formula  space group  method  average Bader charge of Mg [e]  average Bader charge of In [e]  average Bader charge of Cr [e]  average Bader charge of F [e]
CrIn₂MgF₆  I4/mmm  r2SCAN+U  1.80  0.94  1.62  -0.88